When KTlCl4 (I41/a) is calculated with r2SCAN+rVV10, the field gradient Vzz (Cl) is 20.5 ×10²¹ V/m², the field gradient's asymmetry (Cl) is 0.04, the quadrupole coupling size (Cl) is 40.4 MHz and the highest NQR line (Cl) is 20.2 MHz.